First-principles data

With ωB97X-D3(BJ), we obtain for gaseous TeCl(SH) (name: chloro(sulfanyl)tellurium) a harmonic wavenumber (mode 1 of 6 in ascending order) of 135 cm-1, a harmonic wavenumber (mode 2 of 6 in ascending order) of 358 cm-1, a harmonic wavenumber (mode 3 of 6 in ascending order) of 380 cm-1, a harmonic wavenumber (mode 4 of 6 in ascending order) of 406 cm-1, a harmonic wavenumber (mode 5 of 6 in ascending order) of 820 cm-1 and a harmonic wavenumber (mode 6 of 6 in ascending order) of 2738 cm-1.

Calculations on gaseous PO2H (name: hydridodioxophosphorus) with ωB97X-D3(BJ) yield a harmonic wavenumber (mode 1 of 6 in ascending order) of 474 cm-1, a harmonic wavenumber (mode 2 of 6 in ascending order) of 643 cm-1, a harmonic wavenumber (mode 3 of 6 in ascending order) of 1018 cm-1, a harmonic wavenumber (mode 4 of 6 in ascending order) of 1193 cm-1, a harmonic wavenumber (mode 5 of 6 in ascending order) of 1513 cm-1 and a harmonic wavenumber (mode 6 of 6 in ascending order) of 2521 cm-1.

With DFT (PBEsol), we obtain for the band of the rock of CH3 bonded to Si (mixed with the antisymmetric Si-C stretch of CH3 bonded to Si; the 3rd highest in wavenumber of 3 such; 2 modes per cell) at the reacting site after the step O-H* + SiMe3(NMe2) → O-SiMe3* + HNMe2 on 4H-SiC(0001) surface with each topmost Si atom terminated by one OH group (simulation cell of 1.0 nm²) (remark: an idealized termination; the product may have lower forms) a harmonic wavenumber (intensity-weighted mean) of 646 cm-1.

Calculations on gaseous RhOCl2 (name: dichlorooxorhodium) with ωB97X-D3(BJ) yield a harmonic wavenumber (mode 1 of 6 in ascending order) of 107 cm-1, a harmonic wavenumber (mode 2 of 6 in ascending order) of 114 cm-1, a harmonic wavenumber (mode 3 of 6 in ascending order) of 207 cm-1, a harmonic wavenumber (mode 4 of 6 in ascending order) of 404 cm-1, a harmonic wavenumber (mode 5 of 6 in ascending order) of 437 cm-1 and a harmonic wavenumber (mode 6 of 6 in ascending order) of 1070 cm-1.

With ωB97X-D3(BJ), we obtain for gaseous OsO2 (name: osmium dioxide) a harmonic wavenumber (mode 1 of 3 in ascending order) of 227 cm-1, a harmonic wavenumber (mode 2 of 3 in ascending order) of 1017 cm-1 and a harmonic wavenumber (mode 3 of 3 in ascending order) of 1085 cm-1.

With DFT (PBEsol), we obtain for the band of the Si-Si stretch of SiH3 bonded to Si (mixed with the motion of the slab's own bonds; 2 modes per cell) at the reacting site after the step Si2H6(g) → SiH3* + SiH3* (at the two atoms of one dimer (bare Si and bare Si)) on (001) face of silicon (2×1 structure, rest of the surface covered with H) (simulation cell of 2.4 nm²) (remark: the product may have lower forms) a harmonic wavenumber (intensity-weighted mean) of 451 cm-1.

With rev-vdW-DF2, we obtain for the band of the N-H stretch of NH bonded to two Si (the lower in wavenumber of 2 such; one mode per cell) at the reacting site after the step N-H* + Hf(OMe)4 → N-Hf(OMe)3* + MeOH on β-Si3N4(0001) covered with NH2 (6.0 nm⁻²) and NH (6.0 nm⁻²) (simulation cell of 1.5 nm²) (remark: such values missed their lab check in r2SCAN+rVV10; the product may have lower forms) a harmonic wavenumber of 3369 cm-1.

With DFT (PBEsol), we obtain for the band of the antisymmetric N-C stretch of CH3 bonded to N (mixed with the rock of CH3 bonded to N; skeletal bend at Ru bonded to N and 9 Ru; one mode per cell) at the reacting site before the step NMe2* + H* → HNMe2 (earlier: HNMe2 dissociates at a bond to H) on clean (0001) surface of ruthenium (simulation cell of 1.0 nm²) (remark: such values missed their lab check in r2SCAN+rVV10) a harmonic wavenumber of 1130 cm-1.

With ωB97X-D3(BJ), we obtain for gaseous CH2Cl⁻ (singlet, anion of: chloromethyl radical) a harmonic wavenumber (mode 1 of 6 in ascending order) of 480 cm-1, a harmonic wavenumber (mode 2 of 6 in ascending order) of 1043 cm-1, a harmonic wavenumber (mode 3 of 6 in ascending order) of 1082 cm-1, a harmonic wavenumber (mode 4 of 6 in ascending order) of 1406 cm-1, a harmonic wavenumber (mode 5 of 6 in ascending order) of 2922 cm-1 and a harmonic wavenumber (mode 6 of 6 in ascending order) of 2984 cm-1.

With rev-vdW-DF2, we obtain for the band of the Si-O stretch of OH bonded to Si (mixed with the motion of the slab's own bonds; the lower in wavenumber of 2 such; one mode per cell) at the reacting site before the step O-H* + O-SiMe2(NMe2)* → (O)2SiMe2* + HNMe2 (earlier: SiMe2(NMe2)2 binds at O-H and loses NMe2 as HNMe2) on amorphous SiO2 with 4.1 OH per nm² (1.5 nm² cell) (remark: such values missed their lab check in r2SCAN+rVV10; one small patch, and a learned potential made the glass) a harmonic wavenumber of 904 cm-1.

Calculations on the O–H complex (O_i–H_i) in c-In2O3 (charge -1, C3 symmetry, local vibrational mode: the highest of 5, mainly a stretch of O-H) with DFT (r2SCAN) yield a harmonic wavenumber of 3693 cm-1, a harmonic wavenumber (D in place of the defect's H) of 2686 cm-1 and a harmonic wavenumber (¹⁸O in place of ¹⁶O at the defect's O) of 3681 cm-1.

With r2SCAN+rVV10, we obtain for the band of the symmetric C-H stretch of CH3 bonded to O (one mode per cell) at the reacting site after the step O-H* + Hf(MeCp)2Me(OMe) → O-Hf(MeCp)2(OMe)* + CH4 on hydroxylated α-Al2O3(0001) surface with 15.3 bridging OH groups per nm² (simulation cell of 1.4 nm²) (remark: such values missed their lab check in r2SCAN+rVV10; the product may have lower forms) a harmonic wavenumber of 2927 cm-1, an anharmonic wavenumber (Morse estimate) of 2789 cm-1 and a harmonic wavenumber with D in place of H of 2104 cm-1.

Calculations on the H–Ga complex (H_i–Ga_Si) in zincblende SiGe (F-43m) (an ordered alloy, charge 0, Cs symmetry, local vibrational mode: the highest of 4 found about its light atoms, mainly a stretch of Ge-H) with RPBE at r2SCAN's lattice (remark: rough, as the stretch pulls hard on its neighbours) yield a harmonic wavenumber (64-site cell, one k-point) of 1927 cm-1.

Calculations on gaseous PH2I⁻ (doublet, anion of: iodophosphine) with ωB97X-D3(BJ) yield a harmonic wavenumber (mode 1 of 6 in ascending order) of 127 cm-1, a harmonic wavenumber (mode 2 of 6 in ascending order) of 349 cm-1, a harmonic wavenumber (mode 3 of 6 in ascending order) of 395 cm-1, a harmonic wavenumber (mode 4 of 6 in ascending order) of 1122 cm-1, a harmonic wavenumber (mode 5 of 6 in ascending order) of 2426 cm-1 and a harmonic wavenumber (mode 6 of 6 in ascending order) of 2432 cm-1.

With ωB97X-D3(BJ), we obtain for gaseous AsO(OH)⁺ (doublet, cation of: hydroxooxoarsenic) a harmonic wavenumber (mode 1 of 6 in ascending order) of 241 cm-1, a harmonic wavenumber (mode 2 of 6 in ascending order) of 518 cm-1, a harmonic wavenumber (mode 3 of 6 in ascending order) of 740 cm-1, a harmonic wavenumber (mode 4 of 6 in ascending order) of 835 cm-1, a harmonic wavenumber (mode 5 of 6 in ascending order) of 907 cm-1 and a harmonic wavenumber (mode 6 of 6 in ascending order) of 3719 cm-1.

With RPBE at r2SCAN's lattice, we obtain for the N–Ge complex (N_O–Ge_Y) in cubic Y2O3 (charge 0, C1 symmetry, local vibrational mode: the only one found about its light atoms, mainly a stretch of Ge-N) (remark: its lab check passed, but had no case like this; the defect has a further local mode, which wasn't calculated) a harmonic wavenumber of 686 cm-1.